Simulation summary

Compound, Symmetry, Theory, net spin moment [μB/atom]
cubic Cs3S3Sb, P2_13, r²SCAN+rVV10, 0.00